Sn₄Ag₃ [#12], (001)-oriented surface, film 11.1 angstroms in thickness
functional: DFT-PBEsol
vacuum work function: 4.2 eV

EuIr2Si2 [I4/mmm], (100) surface, 8.1 Å film
functional: DFT-r2SCAN
vacuum work function: 4.2 eV

TiNi3Zn2 [P-3m1], (10-10) surface, 3.5 Å film
functional: DFT-HSE06
vacuum work function: 3.5 eV

TiNi4Al5 [P4/mmm], (110) surface, 4.0 Å film
functional: DFT-PBEsol
vacuum work function: 4.6 eV

RhKF₆ [#166], (112̄0)-oriented surface, film 11.3 angstroms in thickness
functional: DFT-PBEsol
vacuum work function: 7.8 eV

PtRhScY [#99], (110)-oriented surface, film 4.7 angstroms in thickness
functional: r2SCAN+SOC
vacuum work function: 3.4 eV

Zr4C3P [R-3m], (11-20) surface, 5.1 Å film
functional: DFT-r2SCAN
vacuum work function: 3.6 eV

Ti4CoPd [P4/mmm], (110) surface, 8.5 Å film
functional: DFT-r2SCAN
vacuum work function: 3.9 eV

Al₃Dy, (111) slab, around 7 Å in thickness
functional: DFT-PBEsol
vacuum work function: 3.8 eV

GaInAg₂Sr [#44], (010)-oriented surface, film 6.7 angstroms in thickness
functional: DFT-PBEsol
vacuum work function: 3.8 eV

BaSrRu2O6 [I-42m], (100) surface, 5.6 Å film
functional: DFT-r2SCAN
vacuum work function: 4.0 eV

Al₃Pd₂IrY₃ [#189], (101̄0)-oriented surface, film 6.0 angstroms in thickness
functional: DFT (LDA)
vacuum work function: 2.7 eV

Ga₂CoTi [#63], (001)-oriented surface, film 6.2 angstroms in thickness
functional: TM
vacuum work function: 4.2 eV

Sb2SeTe2, neutral Te-on-Sb antisite (next to 2 Se and 4 Te) in a sheet, 20-atom cell
functional: DFT (LDA)
vacuum work function: 4.8 eV

WTiO₃ [#12], (100)-oriented surface, film 15.6 angstroms in thickness
functional: DFT-PBEsol
vacuum work function: 4.3 eV

TiHfSi₄ [#22], (110)-oriented surface, film 8.4 angstroms in thickness
functional: DFT-PBEsol
vacuum work function: 4.2 eV

AgTi₂Zr₃ [#123], (110)-oriented surface, film 10.8 angstroms in thickness
functional: DFT-HSE06
vacuum work function: 3.9 eV

μ-Fe₇Ta₆, (101̄1)-oriented surface, film 8.2 angstroms in thickness
functional: DFT-PBEsol
vacuum work function: 4.3 eV

W₃VCN₃ [#156], (112̄0)-oriented surface, film 7.1 angstroms in thickness
functional: DFT-r2SCAN
vacuum work function: 4.7 eV

Sc5ZrP6 [C2/m], (010) surface, 11.1 Å film
functional: r2SCAN+SOC
vacuum work function: 3.9 eV

Au₄RhY₅ [#123], (110)-oriented surface, film 9.9 angstroms in thickness
functional: DFT-r2SCAN
vacuum work function: 3.3 eV

In₂PdSc [#12], (110)-oriented surface, film 11.2 angstroms in thickness
functional: AM05
vacuum work function: 3.6 eV

YLa₂O₃ [#164], (112̄0)-oriented surface, film 10.5 angstroms in thickness
functional: BEEF-vdW
vacuum work function: 3.0 eV

Ni₂Sc₂Si [#15], (010)-oriented surface, film 10.0 angstroms in thickness
functional: vdW-DF3-opt2
vacuum work function: 3.9 eV